DFT results

Compound; Case; Theory; Electron affinity [eV]
GaAs; (110) slab, about 10 Å thick; HSE06@PBE; 3.88